The etch step (*Si)SiH2F + HF(g) → *SiH + SiH2F2(g) (HF breaking the last Si-Si back bond) on Si(111) with a full layer of H, one on each top Si atom (simulation cell with a 1.15 nm² cross-section parallel to the surface) was studied in transition-state theory on HSE06-D3(BJ)//r²SCAN+rVV10 (remark: r2SCAN+rVV10 missed its lab check on barriers), where its log10 of the rate in s⁻¹ at which a free site reacts over the barrier with the gas at 1 Torr, 25 °C equals -18.0, its log10 of the rate in s⁻¹ at which a free site reacts over the barrier with the gas at 1 Torr, 250 °C equals -9.3, its log10 of the rate in s⁻¹ at which a free site reacts over the barrier with the gas at 1 Torr, 600 °C equals -4.5, its base-10 logarithm of the forward rate constant in s⁻¹ at 25 °C, with the adsorbed state as the initial state equals -12.8 and its base-10 logarithm of the forward rate constant in s⁻¹ at 250 °C, with the adsorbed state as the initial state equals -2.4.
Within r²SCAN+rVV10, polar orthorhombic (Pca21) Hf₀.₅Zr₀.₅O₂ (zero external stress, single Hf₁₆Zr₁₆O₆₄ SQS cell, concerted ferroelectric switching via tetragonal geometry) (remark: this method missed its lab check; real films switch at far lower fields) is found to have an Ec,int from the path's maximum slope, forward direction of 14.9 MV/cm and an intrinsic coercive field for backward switching, from the steepest slope of the energy path of 15.0 MV/cm.
An O atom (neighbours Ga at 1.88 Å (which has 4 O), Zn at 2.03 Å (4 O), Zn at 2.05 Å (4 O); 3.58 Å from the defect) at an O vacancy (charge +2; the missing O was bonded to 1 In and 2 Ga; nearest metals In at 1.8 Å, Ga at 2.1 Å, Ga at 2.9 Å, Zn at 3.2 Å and Ga at 3.3 Å) in amorphous indium gallium zinc oxide with an atomic ratio of In:Ga:Zn = 1:2:1 was studied in HSE06 ΔSCF on r²SCAN geometries (remark: not checked against measurements; a learned potential made the glass; without the cell's charged background, about 0.2 eV higher per unit of positive charge), where its O 1s XPS binding energy shift vs. the mean over O atoms in the defect-free film equals 0.53 eV.
Within hybrid DFT (HSE06), the Hᵢ–Hᵢ pair in zinc telluride (F4̄3m, cubic) (charge-state-specific ground-state geometry) (remark: not checked against measurements) is found to have a minimum principal component of the elastic dipole tensor for q = 0 (positive = expansive) of 1.6 eV, a middle principal value of the elastic dipole tensor Pij at q = 0 (positive = expands the crystal) of 1.9 eV and a largest eigenvalue of the defect force-dipole tensor at charge 0 (positive when the defect expands the lattice) of 1.9 eV.
amorphous indium gallium zinc oxide (In:Ga:Zn = 2:1:1 in atomic ratio) with interstitial oxygen (at a site where it rests at charge 0 as a peroxide ion, with O bonded to In at 2.25 Å, In at 2.38 Å, In at 2.43 Å, and O bonded to In at 2.27 Å, Ga at 2.34 Å, In at 2.47 Å, Fermi level at the conduction band minimum, against ½O2) was studied in HISS (remark: a learned potential made the glass; not checked against measurements, and a related check on crystals missed; a single hole may be bound too weakly; one site in one model; includes a lasting rearrangement of the glass), where its defect formation energy E^f[X^q] for q = -1 equals -0.14 eV.
near-interface trivalent silicon (two Si back bonds, one O back bond), HfO₂/SiO₂ bilayer on Si(001) (0.6 Å into the Si from interface 1, the upper (001) face of Si against SiO2, total charge 0, reaction: Si-H + H′2 → Si-H′ + HH′) was studied in RPBE (remark: one path at one site in one model; more than one step, with one saddle converged; the same calculation in HSE06 missed its lab check), where its transition-state energy ETS referenced to the isolated neutral passivated dangling bond and H₂(g) equals 2.55 eV.
a slab model of the orthorhombic Pca21 HfO₂ (010) surface (free-standing, 6 cation layers) (biaxially strained by +1.5%, bare surfaces, polar axis [001]) was studied in r²SCAN+rVV10 (remark: not checked against measurements; it may have no barrier to the lower form; only metastable), where its σ_surf along the 5.11 Å cell vector (tension-positive convention) equals -2.65 N/m, its surface stress component perpendicular to the 5.11 Å axis (positive in tension) equals 0.95 N/m and its abs. shear surface stress (along the 5.11 Å cell axis) equals 0.00 N/m.
An O atom (bonded to 2 In and 1 Zn; 2.88 Å from the defect) at an O vacancy (charge 0; the missing O was bonded to 2 In and 1 Ga; nearest metals In at 1.7 Å, In at 1.8 Å, Ga at 2.4 Å, Ga at 3.5 Å and In at 3.7 Å) in a-InGaZnO₄ obtained at a quenching rate of 270 K ps⁻¹ was studied in HSE06 on r²SCAN geometries (remark: such values missed their lab check; a learned potential made the glass; includes a lasting rearrangement of the glass), where its nuclear quadrupole coupling constant C_Q of ¹⁷O equals -5.92 MHz.
the gas-phase reaction HfCp2Cl2 + SiH3NHSiH3 → Hf(N(SiH3)2)CpCl2 + CpH (second reactant: a molecular model of an imide bridge; surface modeled: silicon nitride) was studied in ωB97X-D3(BJ), where its entropy change of the reaction at 298 K and 1 bar equals -0.8 J/(mol K) and its zero-point energy correction to the reaction enthalpy equals -3.4 kJ mol⁻¹.
The O vacancy in beta-gallium sesquioxide (C2/m, monoclinic) (3-coordinated O site next to two Ga_tet, net charge +2, free-carrier scattering not included, orientational average) was studied in HSE06 (partly with r²SCAN force constants) + T-matrix and Boltzmann transport (remark: the same calculation in r2SCAN missed its lab check on dopants that give free carriers; the defect's scattering is probably a little low; a lower structure may have been missed; this charge state may not be the stable one), where its κL at 300 K with 1 × 10¹⁷ defects/cm³ equals 16.2 W/m-K, its κL at 300 K with 1 × 10¹⁸ defects/cm³ equals 16.2 W/m-K, its phonon thermal conductivity at 300 K and a defect density of 1 × 10¹⁹ cm⁻³ equals 15.6 W/m-K, its κph (T = 300 K, N_def = 1 × 10²⁰ cm⁻³) equals 12.2 W/m-K and its phononic thermal conductivity at 300 K with 1 × 10²¹ defects per cubic centimetre equals 6.49 W/m-K.
Within r²SCAN+rVV10//rev-vdW-DF2, the reaction Mo(OH)Cl4* → MoOCl4* + H* on Si-terminated Mo3Si(110) (remark: the same calculation in rev-vdW-DF2 missed its lab check) is found to have a barrier height from the adsorbed reactant to the transition state of 1.26 eV.
the gas-phase dissociative electron attachment e⁻ + HfCl(OEt) → Hf(OEt) + Cl⁻ was studied in r²SCAN-D4//ωB97X-D3(BJ) (remark: not checked against measurements; the spin-orbit correction may lower a closed shell slightly too much), where its 0 K thermochemical threshold energy equals 1.71 eV.
Within DFT (LDA), wurtzite GaN:Hf with 6.25% cation-site substitution and 2.08% of cation sites vacant for charge compensation (zero stress, one Ga₄₄Hf₃N₄₈ special quasirandom structure (SQS), single-domain) (remark: the same calculation in r2SCAN+rVV10 missed its lab check) is found to have a d33 of 3.7 pm/V, a d31 of -1.7 pm/V, a d15 of -3.6 pm/V and an effective piezoelectric coefficient d33,f of a clamped film along c of 2.68 pm/V.
Within r²SCAN+rVV10, a shorted capacitor of wurtzite Al0.75Y0.25N (0001) between N-ended NbN(111) electrodes (8 cation planes thick, ordered alloy with zigzag chains of the rarer cation, rock-salt NbN strained to fit the film, abrupt single-domain model, planes counted from the interface that the polarization points away from) (remark: not checked against measurements; the electrode is strained by up to 7.4%; an electrode reconstructed) is found to have an average cation Bader charge in cation layer 7 of 2.28 e and an average cation Bader charge in cation layer 8 of 2.28 e.
the gas-phase dissociation CMe2⁺ → CMe + CH3⁺ was studied in ωB97M-V//ωB97X-D3(BJ) (remark: not checked against measurements), where its dissociation energy at 0 K equals 5.77 eV.
The reaction Si-C + NH3 → Si-NH2 + H-C of one molecule with one Si-C bond in hydrogenated amorphous silicon carbonitride (SiCN:H) with 39% H (modelled as Si36N22C28H54) (at one 1.9 Å bond picked as typical, with the attacked Si bonded to 1 N and 3 C, and the leaving C to 1 H and 3 Si at angles of 104°, 110° and 121° to the bond, before the molecule comes) was studied in r²SCAN+rVV10 (remark: the glass is a bond-switching model), where its Bader charge on Si at the site of attack equals 2.82 e and its net Bader charge on the departing C equals -2.09 e.
a single copper adatom at a close-packed step of W(110) was studied in transition-state theory on r²SCAN+rVV10 (remark: this method missed its lab check on barriers; the slab's magnetism may be an artefact), where its rate constant k(25 °C) per path for terrace hops equals 5.4e+06 s⁻¹, its rate constant k(100 °C) per path for terrace hops equals 6.4e+07 s⁻¹, its rate constant k(250 °C) per path for terrace hops equals 1.1e+09 s⁻¹ and its rate constant k(400 °C) per path for terrace hops equals 5.2e+09 s⁻¹.
Within r²SCAN with semicore states, an O atom (bonded to 2 In and 2 Zn at 1.91 to 2.12 Å) in amorphous In-Zn oxide (In:Zn = 1:1) (defect-free, quenched sample 1) (remark: such values missed their lab check; a learned potential made the glass) is found to have a nuclear quadrupole coupling constant C_Q of ¹⁷O of -1.53 MHz.
Within DFT (LDA), wurtzite ZnO alloyed with Mg at 66.7% of the cation sites ((0001) epitaxial film, +1% biaxial strain, alloy modeled by one Mg₃₂Zn₁₆O₄₈ SQS) (remark: the same calculation in HSE06 missed its lab check) is found to have a calculated Eg (counting any defect levels) of 2.39 eV.
The reaction Ru(tmm)(CO)3 → Ru(CO)3* + tmm* (Ru(tmm)(CO)3 = tricarbonyl(trimethylenemethane)ruthenium) at a full inhibitor layer of 1-hexyne (bound by BuCCH → C6H9* + ½ H2; 6.1 per nm²) on Cu(111) (clean surface) (cell footprint 1.48 nm², gas pressure set to 10 Pa) was studied in transition-state theory on rev-vdW-DF2//r²SCAN+rVV10 (remark: not checked against measurements; from a constrained structure, not a true saddle; the final products' energy is unknown; the inhibitors move aside, over an unknown barrier; with estimated vibrations), where its lg(r_net / s⁻¹) per site, competing pathways excluded, T = 150 °C equals -52.7, its lg(r_net / s⁻¹) per site, competing pathways excluded, T = 250 °C equals -42.7 and its lg(r_net / s⁻¹) per site, competing pathways excluded, T = 350 °C equals -35.9.
Within r²SCAN+rVV10//rev-vdW-DF2, dissociation of adsorbed SiF₂I₂ into adsorbed SiFI₂ and an adsorbed F atom on Ni-terminated δ-Ni₂Si(100) (axes b < a < c) (remark: not checked against measurements) is found to have a ΔEr (each adsorbed species calculated separately) of -0.70 eV.
CO adsorbed on Ni/Si-terminated NiSi(111) precovered with 13.0 Si per nm² (1.16 nm² cell) was studied in rev-vdW-DF2 (remark: this method missed its lab check on clean surfaces), where its adsorption energy E_ads (negative = bound) equals -0.29 eV and its E_ads − E_ads(clean surface), positive if weaker equals 0.72 eV.
Within r²SCAN+rVV10, the reaction N-H* + ZrCp(NMe2)3 → N-Zr(C5H5)(NMe2)2* + HNMe2 (first ligand exchange) on (0001) surface of β-Si₃N₄ covered by 6.0 NH₂ and 6.0 NH per nm² (cell cross-section 1.50 nm² parallel to the surface) (remark: not checked against measurements) is found to have an E_ads of the unreacted molecule (negative = bound) of -0.93 eV, an overall reaction energy, from separated reactants to separated products of -0.44 eV, a reaction energy ΔE, separated reactants → separated products, at the most favorable site found of -0.53 eV and an energy of reaction from isolated reactants to adsorbed products, before any product desorbs of -0.13 eV.
Within LAK on r²SCAN geometries, an In atom (neighbours O at 2.05, 2.23, 2.27 and 2.30 Å; nearest metal In at 3.10 Å; 1.74 Å from the defect) with the most spin in its sphere at an O vacancy (charge +1; the missing O was bonded to 3 In and 1 Zn; nearest metals In at 1.7 Å, Zn at 2.4 Å, In at 2.7 Å, In at 2.9 Å and In at 2.9 Å) in amorphous InZnO_x (In/Zn = 5/1) (remark: not checked against measurements; a learned potential made the glass; it may ionize in a larger cell; the isotropic part lacks core polarization; this form is never the stable one in HSE06) is found to have a ¹¹⁵In isotropic hyperfine coupling constant of 4144 MHz, a principal value of A(¹¹⁵In) with the smallest magnitude of 4081 MHz, a middle eigenvalue of the In-115 hyperfine matrix (ordered by magnitude) of 4088 MHz and a principal ¹¹⁵In hyperfine coupling constant of greatest magnitude of 4263 MHz.
Within rev-vdW-DF2, the step in which adsorbed CH₃OH and adsorbed O react to give adsorbed CH₃O and adsorbed OH on Ru(101̄5) (remark: the barrier may be too low, as DFT didn't follow the whole path) is found to have a breaking O-H bond distance at the TS of 1.33 Å, a dTS(H-O), forming bond of 1.14 Å, a TS imaginary mode frequency with a frozen slab (absolute value) of 618 cm-1, a net QTAIM charge on the adsorbate in the transition state of -0.94 e and a change in forward activation energy on including zero-point energy of -0.13 eV.
Within HSE06 ΔSCF on r²SCAN+rVV10 geometries, an N atom (in a molecule with no bond to the surface; bonded to 2 C and Zr; one of 3 alike) of intact adsorbed ZrCp(NMe2)3 on non-crystalline SiO₂ carrying 4.1 Si-CH₃ terminations per nm² of surface (θ = 0.69 nm⁻²) (remark: its lab check passed, but had no case like this; one small patch, and a learned potential made the glass) is found to have a N 1s core-electron binding energy (CEBE) from the adsorbate-free substrate's vacuum level on a scale anchored to one measured line of 402.07 eV.
Within LAK on r²SCAN geometries, an In atom (bonded to 6 O; 3.77 Å from the defect) at an O vacancy (charge +2; the missing O was bonded to 4 In; nearest metals In at 2.2 Å, In at 2.5 Å, In at 2.9 Å, In at 3.0 Å and In at 3.6 Å) in In₂O₃ in the amorphous state (remark: such values missed their lab check, which had only other elements; a learned potential made the glass) is found to have a quadrupole coupling constant C_Q of ¹¹⁵In of 142 MHz.
gaseous PtCp(OH) (name: (cyclopentadienyl)(hydroxo)platinum) was studied in ωB97X-D3(BJ), where its zero-point vibrational energy (ZPVE) equals 2.679 eV.
The Cr(Ge) defect in diamond-cubic germanium (Fd3̄m, cubic) (defect charge -1, spin moment 3 μB, concentration 1·10²⁰ cm⁻³, neglecting scattering by free electrons and holes) was studied in PBEsol (partly with r²SCAN force constants) + T-matrix and Boltzmann transport (remark: the same calculation in r2SCAN missed its lab check on dopants that give free carriers; leaves out scattering by the defect's spin or reorientation; from a small supercell, whose images affect the defect strongly; the host's gap nearly or wholly closes in this functional), where its lattice thermal conductivity κL at 300 K for a boundary mean free path of 20 nm equals 5.51 W/m-K, its lattice thermal conductivity κL at 300 K for a boundary mean free path of 100 nm equals 9.42 W/m-K and its lattice thermal conductivity κL at 300 K for a boundary mean free path of 1000 nm equals 13.0 W/m-K.
An O atom (bonded to 1 In and 3 Zn; 2.66 Å from the defect) at an O vacancy (charge 0; the missing O was bonded to 1 In and 3 Zn; nearest metals In at 1.5 Å, Zn at 1.5 Å, Zn at 2.4 Å, Zn at 2.9 Å and In at 3.5 Å) in amorphous indium gallium zinc oxide with an atomic ratio of In:Ga:Zn = 5:1:6 was studied in DFT (r2SCAN) (remark: not checked against measurements; a learned potential made the glass; it may ionize in a larger cell; with the core hole its sign may differ), where its initial-state O 1s binding energy relative to the average for oxygen in the defect-free film equals 0.36 eV and its O 1s binding energy shift without final-state effects, relative to the same atom in the absence of the defect equals 0.42 eV.
cyclo[CH(O)CHCHCHCH]* → CHCHCHCH(CH)O* on Mo(111) was studied in rev-vdW-DF2 (remark: not checked against measurements), where its ΔEr (each adsorbed species calculated separately) equals -0.11 eV.
TiF₄ on Al-terminated γ-TiAl(110) was studied in optB88-vdW//rev-vdW-DF2 (remark: the same calculation in rev-vdW-DF2 missed its lab check), where its adsorption energy E_ads (negative = bound) equals -2.66 eV and its formation energy E_f with respect to solid titanium and gaseous HF and H₂ equals -8.64 eV.